Computed values

HSE predicts that Bi$_{3}$GaAl$_{2}$Rb$_{3}$H$_{3}$ in No. 146 (remark: doubtful: two programs disagree under PBEsol) has a shortest distance from H to its first shell of neighbours of 1.642 Å and a longest distance from H to its first shell of neighbours of 1.654 Å.